DFT results

## Pt$_2$P$_3$N (space group No. 4), -3% uniaxial deformation along [010]
PBEsol results
volume: 13.7 Å³ per atom